Pt_Mo defect 2.4 Å beneath the Si-terminated hexagonal MoSi2(10-11) surface by rev-vdW-DF2 => height of the platinum atom over the uppermost atoms of the pristine surface -2.47 angstrom, Pt displacement from the ideal lattice site 0.18 angstrom, minimum Pt–Si interatomic distance 2.53 angstrom, minimum Pt–Mo interatomic distance 3.01 angstrom, net Bader charge of Pt -1.17 e, maximal displacement magnitude among host atoms 0.42 angstrom
a-In–Ga–Zn–O with cation ratio In:Ga:Zn = 1:1:2, O atom (bonded to 1 In, 1 Ga and 1 Zn; 3.13 Å from the defect) at interstitial H (charge -1; as H on metal; nearest metals Zn at 1.7 Å, In at 2.0 Å, In at 2.8 Å, Zn at 3.1 Å and Ga at 3.4 Å) by HSE06 on r2SCAN geometries (remark: such values missed their lab check; a learned potential made the glass; usually not the lowest form at this charge) => C_Q(¹⁷O) 5.50 MHz
Al3 Pd2 [P-3m1, no. 164], unsupported Ø 0.44 nm nanowire with [0001] axial orientation, made, 5 atoms per repeat, as Al3Pd2 by PBEsol + non-self-consistent spin-orbit coupling on rescaled r2SCAN geometries => g(EF), electronic density of states per atom at the Fermi level 0.302 states/(eV atom)
InGaZnO4 (R3m) doped with niobium to 7.7×10²⁰ atoms/cm³ (6.25% of the indium sites), crystal with Ga and Zn in separate layers, periodic array of neutral dopants, at the undoped r2SCAN lattice, site symmetry 3m, no spin-orbit coupling by LAK on r2SCAN geometries (remark: the same calculation in HSE06 missed its lab check; another form is close in energy, and other methods may prefer it) => theoretical change in Eg on adding as many electrons to the undoped host in jellium 0.010 eV, absorption-edge upshift ΔE (undoped host + jellium, same electron concentration n) 0.990 eV, optical mass of the pristine host at the same free-electron density with compensating jellium 0.393 m_0, intraband plasma frequency of the pure host at equal electron doping with a homogeneous neutralizing background 1.64 eV
Ni in place of one Ti atom 1.0 Å below the Si-terminated C49-TiSi2(021) surface, axes a < c < b by r2SCAN+rVV10 on rescaled rev-vdW-DF2 geometries (remark: the same calculation in rev-vdW-DF2 missed its lab check on pure metals; the real surface would probably be partly covered by its own adatoms) => Ni-for-Ti replacement energy (reference states: ferromagnetic solid for Ni, elemental solid for Ti) 1.40 eV, ΔE_seg (this site minus the equivalent site at 4.5 Å depth) -1.32 eV
amorphous In-Zn oxide (In:Zn = 2:1), O atom (bonded to 2 In and 1 Zn; to 3 In and 1 Zn without the defect; 1.60 Å from the defect) at an O vacancy (charge +2; the missing O was bonded to 3 In and 1 Zn; nearest metals In at 2.3 Å, In at 2.5 Å, In at 2.6 Å, In at 2.8 Å and Zn at 2.9 Å) by HSE06 on r2SCAN geometries (remark: such values missed their lab check; a learned potential made the glass; includes a lasting rearrangement of the glass) => C_Q(¹⁷O) -4.92 MHz
Si(SiH3)2F-H + H2O2 + F⁻ reaction in water oxidizing the Si-H bond (silicon cluster model), 3 further explicit waters, etchant at 1 mol/L, its parts already together, multistep oxidation by ωB97M-V/SMD//B3LYP-D4 (remark: this method missed its lab check) => reactant complex (RC) electronic energy relative to infinitely separated reactants -32.3 kJ/mol, relative electronic energy of the adduct intermediate (separated reactants set to zero) -34.2 kJ/mol, relative electronic energy of TS2 (H-O forming, Si-H breaking, O-O breaking, H transfer) vs. separated reactants 36.5 kJ/mol, electronic energy of the post-reactive complex measured from the reactants at infinite separation -506.5 kJ/mol
Bi atom inserted into amorphous ZrB2, relaxed from the largest voids, mean over sites by r²SCAN (remark: a learned potential made the glass) => Bader charge of Bi at the transition state of the easiest hop -0.50 e, Bi Bader volume in the transition state for the lowest-barrier migration hop 25.7 Å3, m_Bi at the transition state (TS) of the lowest-barrier hop 0 μ_B, NN distance of Bi (saddle point, lowest-barrier hop) 2.33 angstrom
OH-terminated α-cristobalite SiO2(101) with 4.9 single Si-OH groups per nm², band of the wag of SiH2 bonded to Cl and O (one mode per cell) at the reacting site after the step O-SiMe3* + SiH2Cl2 → O-SiH2Cl* + SiMe3Cl (earlier: SiMe3(NMe2) binds at O-H and loses NMe2 as HNMe2), 1.6 nm² cell by GGA-PBEsol (remark: not checked against measurements; the product may have lower forms; rough, from few k-points) => per-cell infrared absorption intensity summed over x and y in the surface plane 290 km/mol
pristine Ir(111), band of the bend of CH bonded to two C and Ir (mixed with the C-C stretch of CH bonded to two C and Ir; the 4th highest in wavenumber of 5 such; 4 modes per cell) at the reacting site after the step RuCp2 → Ru(C5H5)* + C5H5*, 1.0 nm² cell by rev-vdW-DF2 (remark: such values missed their lab check in r2SCAN+rVV10; the product may have lower forms) => intensity-weighted centroid of the harmonic frequencies 913 cm-1
Mn grain boundary diffusion along the Σ9 (114)[1-10] symmetric tilt boundary in fcc Cu by RPBE (remark: the same calculation in r2SCAN missed its lab check) => Mn_Cu–V_Cu pair migration barrier along [1-10] 0.64 eV, Mn_Cu–V_Cu pair migration barrier along [22-1] 0.83 eV
rutile TiO2, clean (110) surface, ordered monolayer of the thiol C11H24S (R-SH → RS* + H*, R = undecyl, H* on a surface anion), 2.61 molecules per nm², 1 per cell by rev-vdW-DF2 (remark: this kind of calculation missed its lab check; sensitive to the slab's thickness; such tilts were far too large) => chain tilt angle from the surface normal 63 °